Computed values

monoclinic HfO2(-111), OH-terminated with 2.3 terminal and 2.3 bridging groups per nm², where F substitutes for OH at 3.1 per nm², recoil ejection of F from the surface, F atom 0.81 Å below the topmost atom, with 2 F-Hf bonds to the surface, recoil along the outward surface normal, 1.31 nm² cell, 0 K; r2SCAN molecular dynamics (remark: not checked against measurements; it probably comes clear as an ion, and the cost of making it neutral is counted); estimated outward kinetic energy of the ejected F atom after a recoil of 7.957 eV: 0.16 eV
initially clean Mo(100) with 7.6 F atoms added per nm², recoil ejection of F from the surface, F atom 0.01 Å below the topmost atom, with 2 F-Mo bonds to the surface, recoil along the outward surface normal, 0.79 nm² cell, 0 K; r2SCAN molecular dynamics (remark: not checked against measurements; the fragment may still share charge with the slab where its flight was stopped); estimated outward kinetic energy of the ejected F atom after a recoil of 6.058 eV: 0.22 eV